NbWTi2O8 (Immm), (001) surface, 6.8 Å film; SevenNet-l3i5 (machine-learned potential); surface energy: 0.45 J/m²
VSe2 (P-3m1); r²SCAN; theoretical band gap: 0.00 eV
Bi2FeRuO6 (R3); GGA-PBEsol (remark: doubtful: it includes the strain energy of another functional's geometry); formation energy: -1.09 eV per atom
ordered WS1.5Se0.5 (Pm), two-dimensional crystal, 2 layers; HSE06@PBE; theoretical band gap: 1.94 eV